Calculated properties

| crystal | space group | method | result |
|---|---|---|---|
| NaGdGeO4 | Pnma | r²SCAN | number of 5d electrons per gadolinium atom in filled states 1.1; Gd 5d-band center vs. VBM (occupied states) -2.21 eV; number of 4f electrons per gadolinium atom in filled states 7.1; Gd 4f-band center vs. VBM (occupied states) -1.83 eV; number of 4s electrons per germanium atom in filled states 0.6; Ge 4s-band center vs. VBM (occupied states) -6.06 eV |
| LiZnGe | P-6m2 | r²SCAN | density of electronic states at ε$_F$ 0.16 per eV per atom |
| Ca$_3$(SeO$_4$)(TeO$_3$)$_2$ | P2$_1$ | r²SCAN | shortest Se–O distance 1.64 Å; shortest Te–O distance 1.86 Å; shortest Ca–O distance 2.23 Å |
| AlTi$_4$Se$_4$S$_4$ | F-43m | r²SCAN | average partial charge on aluminum by Bader partitioning 2.23 e; average partial charge on titanium by Bader partitioning 1.72 e; average partial charge on selenium by Bader partitioning -1.23 e; average partial charge on sulfur by Bader partitioning -1.05 e |
| CaTiO(PO$_4$) | C2/c | HSE06 | calculated smallest direct gap 2.98 eV |
| ordered Sr$_{0.5}$Ca$_{2.5}$Sb$_2$ | C2/m | r2SCAN+rVV10 | E$_{hull}$ 82 meV atom⁻¹; cohesive energy E$_c$ 3.57 eV/atom; ρ 3.74 g/cm3; formation energy with SOC -1.149 eV/atom |
| FeCo$_2$InC | P4/mmm | r²SCAN | average QTAIM atomic volume of Fe 10.6 Å³; average QTAIM atomic volume of Co 11.1 Å³; average QTAIM atomic volume of In 15.8 Å³; average QTAIM atomic volume of C 8.7 Å³ |
| Au4Al | Cmmm | r²SCAN | number of 5d electrons per gold atom in filled states 9.7; centre of gravity of the occupied Au 5d states with respect to the Fermi energy -4.62 eV; number of 3p electrons per aluminum atom in filled states 2.5; centre of gravity of the occupied Al 3p states with respect to the Fermi energy -4.29 eV |